Calculated properties

- V3Al (P4/mmm), Ta substituting for V (9-fold site), 8.33% Ta: optB88-vdW density of electronic states g(E) within roughly 0.4 eV on either side of the Fermi level 0.864 states/eV per atom
- (100) PtSnO₄ surface (Cmmm), 16.3 Å film: HSE06 ionization potential (IP) 8.07 eV
- Rb2Pt3S4 (Fmmm), (110) surface, 8.3 Å film: HISS+SOC calculated bandgap energy 0.00 eV
- SrSiO3 (Pna21), (010) surface, 16.9 Å film: HSE12s ionization potential (IP) 6.79 eV
- In₄Cu₄Se₇S (Imm2): PBEsol 589 nm reflectivity 28.87 %, real refractive index (589 nm) 2.939, 589 nm extinction coefficient 1.006, real refractive index (193 nm) 1.923, 193 nm extinction coefficient 1.859
- MnCsAs (P4/nmm), Sb substituting for Mn (Sb_Mn), 1 in 8: r2SCAN (remark: doubtful: the cell's symmetry or starting geometry may have kept it from a lower structure) density of electronic states g(E) within roughly 0.4 eV on either side of the Fermi level 0.207 states/eV per atom, spin polarization around the Fermi energy -12.25 %, net spin magnetic moment per cell 5.555 μB
- Zn₂Cu₇ (P-62m): MACE-MPA-0 (machine-learned potential) enthalpy of formation -0.03 eV atom⁻¹
- Ti4CrGa3 (I4/mmm), Ta substituting for Ti, 1 in 16: MS-PBEl (remark: doubtful: it includes the strain energy of another functional's geometry) substitution energy E_sub 0.75 eV
- Ag₂RbPS₂Se₂ (C2), Pb substituting for Ag (Pb_Ag), 1 in 8: LDA (remark: doubtful: it includes the strain energy of another functional's geometry) substitution energy E_sub 0.65 eV
- (010) LiSbS surface (P2₁/m), 10.9 Å film: HSEsol (remark: doubtful: it includes the strain energy of another functional's geometry) E_surf 0.55 J/m²
- Ti₃SiCN (P-3m1), neutral vacant N site (Va_N), 48-atom cell, from the pure elements: HSE06 (remark: doubtful: it includes the strain energy of another functional's geometry) ΔEf 3.40 eV
- HfY₂MgO₆ (R3), neutral Mg on the Hf site (Mg_Hf), 40-atom cell, from the pure elements: MACE-MPA-0 (machine-learned potential) ΔEf 6.46 eV
- SiO₂ (C2/m), As substituting for Si (As_Si) (site 1 of 3), 1 in 12: BEEF-vdW net spin magnetic moment per cell 1 μB, maximum atom-resolved spin moment 0.222 μB
- Pb₃O₄ (P4₂/mbc), Ge substituting for Pb (Ge_Pb) (3-fold site), 1 in 12: AM05 (remark: doubtful: it includes the strain energy of another functional's geometry) substitution energy E_sub 0.00 eV
- Ag₃PSe₄ (Pmn2₁), Bi substituting for Se (Bi_Se) (site 1 of 3), 1 in 16: r2SCAN (remark: doubtful) substitution energy E_sub 1.30 eV
- (110) L21 AlRh₂Mn surface, 4.2 Å film: HISS (remark: doubtful: it includes the strain energy of another functional's geometry) E_surf 2.08 J/m²
- AlAu₄Ag₄ (Cm): EAM (force field) S-wave velocity of the polycrystalline material 1.530 km/s, θD^el 201.0 K
- (010) CrNbTe₅ surface (P2₁/m), 9.3 Å film: PBEsol E_surf 0.75 J/m²
- (100) MoNb₄ surface (I4/m), 10.9 Å film: PBEsol calculated bandgap energy 0.00 eV
- (100) Ir₄FeRu₄ surface (I4/mmm), 8.0 Å film: PBEsol density of electronic states g(E) within roughly 0.2 eV on either side of the Fermi level 1.312 states/eV per atom, spin polarization around the Fermi energy -3.50 %, maximum atom-resolved spin moment 2.322 μB
- (100) BiSnCu₂Au₂ surface (I4mm), 8.4 Å film: PBEsol WF 4.46 eV
- (100) RuN₂ surface (Pnnm), 4.1 Å film: PBEsol mean distance to the closest neighbouring atom 1.426 Å, film thickness measured between the outermost atomic centers 2.561 Å, shortest nearest-neighbor distance 1.223 Å
- Bi₄Sc₅Te (I4/m), neutral vacant Bi site (Va_Bi), 30-atom cell, from the pure elements: PBEsol ΔEf 2.94 eV
- ZrTa4C3 (P63/mmc), Hf substituting for Zr, 25% Hf: r2SCAN density of electronic states g(E) within roughly 0.4 eV on either side of the Fermi level 0.469 states/eV per atom